Calculated properties

the gas-phase reaction Ni(EtCp)2 → NiH(EtCp) + cyclo[C(CHCH3)CHCHCHCH] was studied in r2SCAN-D4//ωB97M-V (remark: the same calculation in ωB97M-V missed its lab check on main-group barriers; the saddle lies below the separated products; a bond opens before this saddle, over an unknown barrier), where its activation enthalpy at 298 K (one step) equals 197.2 kJ/mol.
Within r2SCAN+rVV10, the reaction GaCl(g) + NH2* → NH(GaHCl)* (insertion in a surface bond) at a surface Ga atom on H-terminated GaN(0001) apart from the reaction site (3/4 ML H, with an H-terminated Ga neighbour, 1.05 nm² supercell) (remark: not checked against measurements; the surface rearranged as it relaxed) is found to have an activation barrier (from the adsorbed state) of 2.95 eV, a transition-state energy (relative to the separated reactants) of 0.76 eV and a reverse barrier of 1.78 eV.
The ligand transfer O* + COCl2 → O-COCl* + Cl*, which hands Cl to a top Hf atom (originally bonded to 5 O) on a-HfO2 surface, no adsorbates (periodic surface cell, 1.19 nm² in area) was studied in r2SCAN+rVV10 (remark: not checked against measurements; one patch of a glass that a learned potential made), where its activation barrier (from the adsorbed state) equals 0.41 eV, its transition-state energy (relative to the separated reactants) equals -0.70 eV and its reverse barrier equals 2.63 eV.
oxygen interstitial (O_i) in a-In-Ga-Zn-O with In:Ga:Zn = 2:1:1 (at a site where it rests at charge 0 as a peroxide ion, with O bonded to In at 2.19 Å, In at 2.19 Å, and O bonded to Zn at 1.94 Å, Zn at 2.04 Å) was studied in DD-PBE0 (remark: a learned potential made the glass; not checked against measurements, and a related check on crystals missed; a single hole may be bound too weakly; one site in one model), where its transition level below conduction band (0/-1) equals 0.69 eV, its transition level below conduction band (-1/-2) equals 1.87 eV, its transition level above valence band (0/-1) equals 2.51 eV and its transition level above valence band (-1/-2) equals 1.33 eV.
a 6-layer stack of BN in Ab Bc Ca Ab Bc Ca stacking (sites lettered from the bottom, anions in capitals) was studied in HSE06 on r2SCAN+rVV10 geometries (remark: not checked against measurements), where its share of the valence band maximum on layer 6 from the bottom equals 0.00 %, its conduction band minimum relative to the vacuum above (at M) equals -0.876 eV, its share of the conduction band minimum on layer 1 from the bottom equals 0.00 %, its share of the conduction band minimum on layer 2 from the bottom equals 2 %, its share of the conduction band minimum on layer 3 from the bottom equals 10 % and its share of the conduction band minimum on layer 4 from the bottom equals 24 %.
Within PBE0-D3(BJ), the gas-phase reaction cyclo[C(CH2)CHCHCHCH] → cyclo[C(CH2)CHCCHCH] + H (remark: not checked against measurements) is found to have a reaction enthalpy at 298 K of 472.5 kJ/mol and a reaction entropy at 298 K and 1 bar of 125 J/(mol K).
gaseous AlCl2(NC4H8) (name: dichloro(pyrrolidino)aluminium) was studied in PBE0-D3(BJ)//ωB97X-D3(BJ) (remark: not checked against measurements), where its adiabatic ionization energy equals 7.93 eV, its adiabatic electron affinity equals 0.81 eV and its anion vertical detachment energy equals 1.89 eV.
RuO4 adsorbed on clean platinum (111) surface (1.07 nm² of surface per supercell) was studied in transition-state theory on optB88-vdW//r2SCAN+rVV10 (remark: not checked against measurements; a structure isn't fully relaxed; its electronic state is in doubt), where its Arrhenius activation energy of molecular desorption (250 °C) equals 1.74 eV, its log10 of the rate constant of molecular desorption in s⁻¹ (150 °C) equals -4.3, its log10 of the rate constant of molecular desorption in s⁻¹ (250 °C) equals -0.4, its log10 of the rate constant of molecular desorption in s⁻¹ (350 °C) equals 2.3 and its log10 of the rate constant of molecular desorption in s⁻¹ (450 °C) equals 4.2.
The band of the O-C stretch of CH3 bonded to O (mixed with the skeletal bend at Hf bonded to five O; the 3rd highest in wavenumber of 3 such; one mode per cell) at the reacting site after the step O-H* + Hf(OMe)4 → O-Hf(OMe)3* + MeOH on α-cristobalite SiO2(101) with a single-silanol density of 4.9 nm⁻² (computational cell 1.6 nm² in area) was studied in PBEsol (remark: not checked against measurements; the product may have lower forms), where its infrared intensity (per cell, field normal to the surface) equals 7.4 km/mol.
Within r2SCAN+rVV10, CoCp(CO)2 adsorbed on β-Si3N4(0001) with 6.0 OH and 6.0 NH per nm² (intact molecule, surface coverage 0.67 nm^-2) (remark: the surface is metastable, as it has a lower form) is found to have a net Bader charge on the adsorbate of 0.05 e and a vacuum level shift on adsorption of -0.91 eV.
the reactant complex of the gas-phase oxidative addition Ni(PF3)3 + NH3 → NiH(NH2)(PF3)3 (singlet) was studied in ωB97M-V//ωB97X-D3(BJ) (remark: not checked against measurements), where its enthalpy at 298 K relative to the separated reactants equals -95.6 kJ/mol.
Within rev-vdW-DF2 with HSE06 band edges, interstitial B in 2H-molybdenum(IV) sulfide (P63/mmc, no. 194) (using elemental reference phases for the atomic chemical potentials) (remark: a lower state may be missing; not checked against measurements) is found to have a formation energy with Fermi level in mid gap of 3.14 eV and a most stable charge with Fermi level in mid gap of -1 e.
Within r2SCAN on rescaled PBEsol geometries, a freestanding 0.41 nm thick membrane with (111) surface orientation, made of cobalt aluminide (CoAl) (Pm-3m, no. 221) (5 atomic planes, both outermost planes Al, [1-21] transport at 300 K) (remark: not checked against measurements) is found to have a ballistic conductance per width (Fermi level shifted by -0.2 eV) of 5.50 G₀/nm, a ballistic conductance per width (Fermi level shifted by -0.1 eV) of 5.79 G₀/nm, a ballistic conductance per width (Fermi level shifted by +0.1 eV) of 3.23 G₀/nm and a ballistic conductance per width (Fermi level shifted by +0.2 eV) of 3.54 G₀/nm.
the reaction CHNC* → CH* + CN* on Si-terminated IrSi(011) (axes b < a < c) was studied in r2SCAN+rVV10//rev-vdW-DF2 (remark: the same calculation in rev-vdW-DF2 missed its lab check), where its activation barrier from the adsorbed reactant equals 1.05 eV.
Within ωB97M-V/SMD//B3LYP-D4, the aqueous cleavage of the Si-Si bond of SiH2(OH)-SiH2PH2 (a cluster model of phosphorus-doped silicon) by OH⁻ (microsolvated by 3 extra waters, 1 mol/L etchant, associative route) (remark: this method missed its lab check) is found to have an electronic energy of the reactant complex relative to the separated reactants of -77.9 kJ/mol, an electronic energy of the first transition state relative to the separated reactants (Si-O forms and 2 H transfers) of -36.9 kJ/mol, an electronic energy of the first intermediate relative to the separated reactants (adduct) of -61.4 kJ/mol, an electronic energy of the second transition state relative to the separated reactants (Si-Si breaks) of -59.4 kJ/mol, an electronic energy of the second intermediate relative to the separated reactants (with the bond broken and a new group on the center) of -89.8 kJ/mol and an electronic energy of the third transition state relative to the separated reactants (H transfer) of -64.6 kJ/mol.
F impurity diffusion in bulk bcc-W was studied in r2SCAN (remark: this method missed its lab check), where its migration barrier of the interstitial F equals 0.37 eV.
Within LAK on r2SCAN geometries, an O atom (bonded to 2 Ga and 1 Zn; 2.89 Å from the defect) at an O vacancy holding one H (charge +1; as H on metal; the missing O was bonded to 1 In, 1 Ga and 2 Zn; nearest metals Ga at 1.8 Å, Zn at 1.9 Å, In at 2.4 Å, Zn at 2.6 Å and Ga at 3.6 Å) in a-In–Ga–Zn–O with cation ratio In:Ga:Zn = 1:3:2 (remark: such values missed their lab check; a learned potential made the glass) is found to have a quadrupole coupling C_Q of ¹⁷O of 4.94 MHz.
Within r2SCAN-D4//PBE0-D3(BJ), the gas-phase reaction GeH3(OtBu) → GeH3 + OtBu (remark: not checked against measurements) is found to have a bond dissociation enthalpy at 298 K of 338.3 kJ/mol.
C2H2 adsorbed on a bare NiSi(010) slab, Pnma convention with the shortest lattice constant along b (intact molecule, surface coverage 0.89 nm^-2) was studied in RPBE (remark: not checked against measurements; the thin slab distorts; the surface is metastable, as it has a lower form), where its adsorption energy (negative if bound) equals -2.26 eV.
[Zn(H2O)6]²⁺ + H2PO4⁻ = [Zn(H2PO4)(H2O)5]⁺ + H2O (aqueous) (ligand, in any protonation state: phosphate) was studied in LC-ωPBE-D3(BJ)/SMD//B3LYP-D4 with no outer waters (remark: the same calculation in ωB97M-V/SMD missed its lab check; the method's mean absolute error on like measurements is 8.8 log units), where its log10 of the binding constant at 25 °C equals 5.1.
Pca2₁ HfO2 with 18.8% Sb on cation sites, compensated by vacancies on 4.69% of O sites (stress-free cell, one SQS of composition Hf26Sb6O61, uniform +P to -P reversal, polar ↔ spacer layers) was studied in r2SCAN+rVV10 (remark: this method missed its lab check; another path to the same state is lower; real films switch at far lower fields), where its intrinsic coercive field from the path's steepest slope (forward) equals 8.7 MV/cm and its intrinsic coercive field from the path's steepest slope (backward) equals 3.4 MV/cm.
Within HSE06 (relaxed in HSE06), substitutional Cl at the O site in amorphous Ga2O3 (site: O, original coordination: 4 Ga (1.86, 1.94, 2.05, 2.08 Å)) (remark: a learned potential made the glass; not checked against measurements; one site in one model; the ion has left its site, so it's more like an interstitial near a neutral vacancy; includes a lasting rearrangement of the glass; a lower form of another sort isn't counted) is found to have a transition level below conduction band (+1/-1) of 0.08 eV.
Within optB88-vdW//rev-vdW-DF2, the transfer of one Cl atom from SiCl2N(C(CH3)(NCH(CH3)2))(CH(CH3)2)* to the Si-terminated NiSi2(111) surface, leaving SiClN(C(CH3)(NCH(CH3)2))(CH(CH3)2)* (remark: not checked against measurements) is found to have a reaction energy (each species adsorbed separately) of -0.30 eV.
SiCl2I2(ads) on NbSi2(10-12) with Si termination was studied in RPBE//rev-vdW-DF2 (remark: the same calculation in rev-vdW-DF2 missed its lab check), where its adsorption energy (negative if bound) equals 0.33 eV and its formation energy (against HCl(g), SiH4(g), HI(g) and H2(g)) equals -2.17 eV.
A Zn atom (bonded to 4 O; 2.24 Å from the defect) at interstitial H (charge +1; as a hydroxyl; nearest metals Zn at 2.2 Å, Ga at 2.5 Å, Ga at 2.8 Å, Zn at 2.8 Å and In at 3.0 Å) in a-In–Ga–Zn–O with cation ratio In:Ga:Zn = 3:1:2 was studied in r2SCAN (remark: such values missed their lab check; a learned potential made the glass; the sign means little, as η is near 1), where its quadrupole coupling C_Q of ⁶⁷Zn equals 19.0 MHz and its field-gradient asymmetry η equals 0.99.
the gas-phase ion-pair formation e⁻ + HCOOMe → OCH3⁻ + HCO⁺ + e⁻ (parent molecule: methyl formate) was studied in PBE0-D3(BJ)//ωB97X-D3(BJ) (remark: not checked against measurements), where its thermochemical threshold energy at 0 K equals 11.17 eV.
Within r2SCAN+rVV10, the band of the symmetric Ge-H stretch of GeH3 bonded to Ge (one mode per cell) at the reacting site before the step GeH3* → GeH* + H2(g) (at two bonded surface atoms (Ge-GeH3 and Ge-H)) on otherwise H-covered Si(110) (1.3 nm² cell) (remark: not checked against measurements; this method's intensities are noisy on Si and Ge, and weak ones by twofold or more) is found to have an infrared intensity (per cell, field normal to the surface) of 44 km/mol.
rhodium interstitial in amorphous Pd80Si20 (initially placed in the largest voids and relaxed, averaged over sites) was studied in r2SCAN (remark: not checked against measurements; a learned potential made the glass), where its solution energy (against bulk Rh) equals 0.63 eV and its solution energy at the easiest hop's saddle (against bulk Rh) equals 1.58 eV.
The reaction [C4H9S]* + HfCl4 → Cl* + [C4H9S]HfCl3 at a full inhibitor layer of butanethiol (bound by BuSH + OH* → C4H9S* + H2O; 5.2 per nm²) on amorphous InGaZnO4 film surface with an areal OH density of 6.9/nm² (at a gas pressure of 10 Pa, in a 1.16 nm² simulation cell) was studied in transition-state theory on rev-vdW-DF2//r2SCAN+rVV10 (remark: not checked against measurements; in the adsorbed product the ligand only bridges to the surface; one patch of a glass that a learned potential made; the separated products may be too high; the slab has a lower form; with estimated vibrations), where its Arrhenius activation energy of desorption of the gaseous product (250 °C) equals 1.12 eV and its log10 of the rate constant of desorption of the gaseous product in s⁻¹ (250 °C) equals 10.7.
Within RPBE//rev-vdW-DF2, SiH2F on Si-terminated RhSi(011) in the MnP structure, indexed with b < a < c (remark: the same calculation in rev-vdW-DF2 missed its lab check; some starts fell apart, so it may be short-lived) is found to have a formation energy (against HF(g), SiH4(g) and H2(g)) of -1.65 eV.
Within rev-vdW-DF2, the band of the C-C stretch of CH3 bonded to C (mixed with the rock of CH3 bonded to C; skeletal bend at S bonded to C and two Cu; one mode per cell) at the reacting site after the step EtSH → SEt* + H* (EtSH dissociates at a bond to H) on adsorbate-free Cu(111) (computational cell 0.9 nm² in area) (remark: not checked against measurements; the product may have lower forms) is found to have an infrared intensity (per cell, field normal to the surface) of 0.2 km/mol.
gaseous SnCl2(NCMe)⁺ (doublet, cation of: (acetonitrile)dichlorotin) was studied in ωB97X-D3(BJ), where its Sn-Cl distance (center to ligand) equals 2.277 Å, its Sn-N distance equals 2.198 Å, its Cl-Sn-Cl angle equals 115 degrees and its Cl-Sn-N angle equals 98 degrees.